First-principles data

We ran DFT-r2SCAN on the S_Al substitutional defect at the (112) symmetric [1-10]-tilt grain boundary in θ-CuAl2 (solute swapped for an Al atom 0.9 Å from the plane of the boundary, one per 0.83 nm² of boundary area) (remark: not checked against measurements) and found that its segregation energy from a substitutional site in bulk CuAl2 (negative if bound) is -0.18 eV. We ran DFT-PBEsol on random vacancies on the Si sublattice of nickel monosilicide (Pnma, no. 62) (concentration 24% on the silicon sublattice, 12.0 per 100 sites overall) (remark: the lattice partly rebuilt itself on relaxing; a cell changed shape, which a film might not allow) and found that its density of states at the Fermi level is 0.38 states/(eV atom).